1. orthorhombic ScCu2Si [Cmcm, no. 63], (001)-oriented surface, thickness t = 6.3 Å: HISS electron work function 3.64 eV
2. rhombohedral V2CAs2 [R-3m, no. 166], 2D sheet, 2L: rVV10 electron work function 5.09 eV
3. rhombohedral CaPd3Au2 [R-3m, no. 166], (0001)-oriented surface, thickness t = 14.0 Å: GGA-PBEsol electron work function 3.79 eV
4. HfMn2P2, (100) film, about 8 Å thick (on the ordered crystal's own axes): r²SCAN (remark: doubtful) electron work function 4.27 eV
5. Cs2AgF4 [I4/mmm], (100) surface, 11.1 Å film: DFT-LDA electron work function 5.05 eV
6. La2Pd2Sn, (100) film, about 12 Å thick (on the ordered crystal's own axes), with Lu for the outermost La: v2-sregTM electron work function 3.48 eV
7. monoclinic Ca2Rh2Sb [C2/c, no. 15], (100)-oriented surface, thickness t = 14.4 Å: HSE electron work function 3.23 eV
8. tetragonal Cu3In [I4/mmm, no. 139], (100)-oriented surface, thickness t = 5.7 Å: HSE electron work function 4.18 eV
9. MgScGa [P63/mmc], (10-10) surface, 4.1 Å film: r²SCAN electron work function 3.42 eV
10. Pd3Ag2Sn [P2/m], (001) surface, 13.9 Å film: HSE electron work function 4.56 eV
11. tetragonal La2YNi [P4mm, no. 99], (110)-oriented surface, thickness t = 7.4 Å: r2SCAN+rVV10 electron work function 2.85 eV
12. FeCo2Ni [R3m], (11-20) surface, 7.4 Å film: BEEF-vdW electron work function 4.49 eV
13. tetragonal AuSn [P4/mmm, no. 123], (110)-oriented surface, thickness t = 14.6 Å: PBEsol+D3(BJ) electron work function 4.34 eV
14. monoclinic TiNiAl6 [C2/m, no. 12], (010)-oriented surface, thickness t = 7.8 Å: GGA-PBEsol electron work function 4.25 eV
15. HfTa4C5 [I4/m], (110) surface, 10.0 Å film: HSE electron work function 3.75 eV
16. YMn2GeSi, (100) slab, ~8 Å thick, outermost Mn replaced by Cr: HSE (remark: doubtful) electron work function 4.15 eV
17. monoclinic Cr2Ta2C3 [C2/m, no. 12], (110)-oriented surface, thickness t = 8.6 Å: r²SCAN electron work function 3.30 eV
18. tetragonal Nb3In [P4/mmm, no. 123], (110)-oriented surface, thickness t = 12.0 Å: DFT-LDA electron work function 4.56 eV
19. rhombohedral PdSnSe2 [R-3m, no. 166], (11-20)-oriented surface, thickness t = 3.9 Å: GGA-PBEsol electron work function 4.64 eV
20. tetragonal NbAu4 [I4/mmm, no. 139], (101)-oriented surface, thickness t = 8.6 Å: HSE electron work function 4.76 eV
21. tetragonal Ta3Mo5 [I4/mmm, no. 139], (100)-oriented surface, thickness t = 9.0 Å: GGA-PBEsol electron work function 4.63 eV
22. monoclinic PdNi4 [C2/m, no. 12], (100)-oriented surface, thickness t = 10.8 Å: PBEsol+SOC electron work function 4.94 eV
23. triclinic LaO2 [P-1, no. 2], (100)-oriented surface, thickness t = 8.8 Å: rMS-RPBEl electron work function 4.61 eV
24. YPt2Si [Pnma], (100) surface, 3.6 Å film: DFT-LDA electron work function 4.40 eV
25. trigonal Pd2Ni2AgIn5 [P3m1, no. 156], (11-20)-oriented surface, thickness t = 4.4 Å: r²SCAN electron work function 4.39 eV
26. trigonal Ti3TaNb2Ru6 [P-3m1, no. 164], (10-10)-oriented surface, thickness t = 11.4 Å: HSE electron work function 3.78 eV
27. tetragonal TaNb4Ge3 [I4/mcm, no. 140], (100)-oriented surface, thickness t = 10.1 Å: HSE electron work function 4.29 eV
28. tetragonal Ta5Mn4Rh [P4/mmm, no. 123], (101)-oriented surface, thickness t = 11.8 Å: r²SCAN electron work function 4.02 eV
29. orthorhombic Mg2InBi [Pmmn, no. 59], (100)-oriented surface, thickness t = 10.5 Å: PBEsol+D3(BJ) electron work function 3.67 eV
30. monoclinic Au3Ag2Sn2 [C2/m, no. 12], (001)-oriented surface, thickness t = 12.7 Å: HSE electron work function 4.61 eV
31. La6CSb2 [Fm-3m], (111) surface, 17.3 Å film: r2SCAN+D3(BJ) electron work function 2.76 eV
32. tetragonal CuFeSb [P4/nmm, no. 129], (100)-oriented surface, thickness t = 3.8 Å: HSE electron work function 4.57 eV